Crystal	Symmetry	System	Method	Frequency of the lowest Γ-point optical mode (negative values denote imaginary frequencies) [cm-1]
TaVC₂	P4/mmm	-	PET-OMat-S (machine-learned potential)	200.0
hexagonal diamond silicon	P6₃/mmc	biaxially strained by -2.25% in the (0001) plane	MACE-MPA-0 (machine-learned potential)	131.1
La2Hf2O7	Cmc21	-	SevenNet-l3i5 (machine-learned potential)	34.50
PZT 50/50 (Pb₂ZrTiO₆)	Pmm2	-	SevenNet-l3i5 (machine-learned potential)	-146.4
Hg₂La	P6/mmm	biaxially strained by -2% in the (0001) plane	PBE	40.60
ordered GaP₀.₅Sb₀.₅	P-4m2	biaxially strained by +1% in the (001) plane	PBEsol	65.73
cubic cadmium sulfide	F-43m	uniaxially strained by +1.5% along [001]	PBEsol	232.1
Hf₂WV₂C₅	R-3m	-	MACE-MPA-0 (machine-learned potential)	79.14
In₃PAs₂	I-4m2	biaxially strained by +3% in the (001) plane, cell otherwise fixed	PBEsol	52.10
zirconium silicate (ZrSiO₄)	F-43m	with the lattice vectors of GeSiO₄	SevenNet-l3i5 (machine-learned potential)	-317.3
SnPb₃	R3m	-	PBE	19.28
In₄PAsSb₂	I-4	-	LDA	44.89